DFT results

GeS2 in the amorphous state, one HF molecule, at one cell's lowest site, centred 3.19 Å from the nearest atom of the undisturbed glass, closest contact H to S 2.21 Å / r²SCAN on r²SCAN+rVV10 geometries (remark: not checked against measurements; a learned potential made the glass) / E_sol (vs. free gas, < 0 if bound): -0.36 eV
an extra Sn atom in hydrogenated amorphous silicon carbonitride (SiCN:H) with 21% H, charge +2, Fermi level at mid-gap, mean over cells' lowest sites / r²SCAN+rVV10 on r²SCAN geometries (remark: not checked against measurements; the glass is a bond-switching model; the guest binds to a flaw of the glass in some cells; the glass settled further in some cells) / solution energy relative to bulk Sn: 1.71 eV / incorporation energy relative to an isolated Sn atom: -1.68 eV
interstitial Mo impurity in hydrogenated silicon carbonitride dielectric (amorphous SiCN:H, [H] = 21 at.%), charge +2, Fermi level at mid-gap, mean over cells' lowest sites / DD-PBE0 on r²SCAN geometries (remark: not checked against measurements; the glass is a bond-switching model; the guest binds to a flaw of the glass in some cells; the glass settled further in some cells) / incorporation energy relative to an isolated Mo atom: -2.26 eV
hexagonal tantalum(III) nitride (space group #189), P bound to the Ta vacancy, the lowest of the inequivalent Ta sites, P next to 3 N, including the vacancy's formation, P taken from PH3 with release of H2, removed Ta referred to the pure element / DFT-r2SCAN (remark: not checked against measurements) / heat of solution without zero-point correction: 4.37 eV / ZPE-corrected solution energy: 4.20 eV
cubic ScAl (space group #221), Cu_Al center, rich limits set by the pure elements or spontaneous vacancies, ignoring other compounds / RPBE on r²SCAN geometries (remark: not checked against measurements) / defect formation energy of dissolved Cu, Sc-rich chemical potentials, bulk Cu reference: -0.61 eV / defect formation energy of dissolved Cu, Al-rich chemical potentials, bulk Cu reference: 0.26 eV
hexagonal tungsten monocarbide (space group #187), Ge_C center, rich limits set by the pure elements or spontaneous vacancies, ignoring other compounds / RPBE on r²SCAN geometries (remark: not checked against measurements) / defect formation energy of dissolved Ge, W-rich chemical potentials, bulk Ge reference: 4.31 eV / defect formation energy of dissolved Ge, C-rich chemical potentials, bulk Ge reference: 4.72 eV
hexagonal Ta5N6 (space group #193), Ag_i center / RPBE on r²SCAN geometries (remark: not checked against measurements) / solution energy of Ag relative to bulk Ag: 4.75 eV
interstitial Ni in amorphous La2Hf2O7, charge +3, Fermi level at mid-gap, mean over cells' lowest sites / DD-PBE0 on r²SCAN geometries (remark: not checked against measurements; a learned potential made the glass) / incorporation energy relative to an isolated Ni atom: -1.58 eV
interstitial V in amorphous Ta50C25N25, relaxed from the largest voids, mean over sites / DFT-r2SCAN (remark: not checked against measurements; a learned potential made the glass; an estimate, as the glass settled further at some sites; the glass settled further at some sites) / solution energy relative to bulk V: -0.77 eV
Ru2Al3 (space group I4/mmm), Mn on Al's site, the lowest of the inequivalent sites, rich limits set by the pure elements or spontaneous vacancies, ignoring other compounds / RPBE on r²SCAN geometries (remark: not checked against measurements) / defect formation energy of dissolved Mn, Ru-rich chemical potentials, bulk Mn reference: -0.05 eV / defect formation energy of dissolved Mn, Al-rich chemical potentials, bulk Mn reference: 1.07 eV
hexagonal zirconium boride (space group #191), Si_Zr center, rich limits set by the pure elements or spontaneous vacancies, ignoring other compounds / PBEsol on r²SCAN geometries (remark: not checked against measurements; may not be converged with the cell's size) / defect formation energy of dissolved Si, Zr-rich chemical potentials, bulk Si reference: 5.94 eV / defect formation energy of dissolved Si, B-rich chemical potentials, bulk Si reference: 2.70 eV
cubic Mo3Al (space group #223), Cd_Mo center / PBEsol on r²SCAN geometries (remark: not checked against measurements) / defect formation energy of dissolved Cd, chemical potentials fixed by bulk Cd and bulk Mo: 2.58 eV
orthorhombic dinickel silicide (space group #62), Rh_Ni center, the lowest of the inequivalent sites, rich limits set by the pure elements or spontaneous vacancies, ignoring other compounds / DFT-r2SCAN (remark: not checked against measurements) / defect formation energy of dissolved Rh, Ni-rich chemical potentials, bulk Rh reference: -0.37 eV / defect formation energy of dissolved Rh, Si-rich chemical potentials, bulk Rh reference: -1.16 eV
orthorhombic titanium monosilicide (space group #62), Pt_Ti center / RPBE on r²SCAN geometries (remark: not checked against measurements) / defect formation energy of dissolved Pt, chemical potentials fixed by bulk Pt and bulk Ti: 1.78 eV
Ti2N (space group P42/mnm), Zn on Ti's site, rich limits set by the pure elements or spontaneous vacancies, ignoring other compounds / PBEsol on r²SCAN geometries (remark: not checked against measurements) / defect formation energy of dissolved Zn, Ti-rich chemical potentials, bulk Zn reference: 3.22 eV / defect formation energy of dissolved Zn, N-rich chemical potentials, bulk Zn reference: 1.01 eV
interstitial V in amorphous Ta4N, relaxed from the largest voids, mean over sites / PBEsol on r²SCAN geometries (remark: not checked against measurements; a learned potential made the glass) / solution energy relative to bulk V: -0.11 eV
cubic hafnium(IV) carbide (space group #225), Ni_i center / RPBE on r²SCAN geometries (remark: not checked against measurements) / solution energy of Ni relative to bulk Ni: 4.90 eV
RuSi (space group Pm-3m), interstitial Nb / PBEsol on r²SCAN geometries (remark: not checked against measurements; it pushes an atom of Si off its site) / solution energy of Nb relative to bulk Nb: 7.10 eV
As2Se3 in the amorphous state, one NH3 molecule, at one cell's lowest site, centred 1.93 Å from the nearest atom of the undisturbed glass, closest contact N to As 2.05 Å / PBE0-D3(BJ) on r²SCAN+rVV10 geometries (remark: not checked against measurements; a learned potential made the glass; bonds of the glass change) / E_sol (vs. free gas, < 0 if bound): -0.82 eV
interstitial Co in amorphous GeO2, charge 0, mean over cells' lowest sites / r²SCAN+rVV10 on r²SCAN geometries (remark: not checked against measurements; a learned potential made the glass) / solution energy relative to bulk Co: 0.55 eV / incorporation energy relative to an isolated Co atom: -4.34 eV
cubic tantalum(IV) carbide (space group #225), S bound to the C vacancy, S next to 6 Ta and 12 C, including the vacancy's formation, S taken from S2 gas, removed C referred to the pure element / PBEsol on rescaled r²SCAN geometries (remark: not checked against measurements) / heat of solution without zero-point correction: 0.78 eV / zero-point-corrected dissolution energy (zero-point term from r²SCAN): 0.83 eV
interstitial Ge in amorphous La2O3, charge +2, Fermi level at mid-gap, mean over cells' lowest sites / DD-PBE0 on r²SCAN geometries (remark: not checked against measurements; a learned potential made the glass; the glass settled further in some cells; this method may prefer other sites) / incorporation energy relative to an isolated Ge atom: -4.89 eV
OsAl (space group Pm-3m), P trapped at a vacancy of Al, P next to 8 Os and 6 Al, including the vacancy's formation, P taken from PH3 with release of H2, removed Al referred to the pure element / RPBE on rescaled r²SCAN geometries (remark: not checked against measurements) / heat of solution without zero-point correction: 0.53 eV / zero-point-corrected dissolution energy (zero-point term from r²SCAN): 0.34 eV
cubic wolfram (space group #223), Nb_W center, the lowest of the inequivalent sites / optB86b-vdW on r²SCAN geometries (remark: not checked against measurements) / solution energy of Nb relative to bulk Nb: -0.12 eV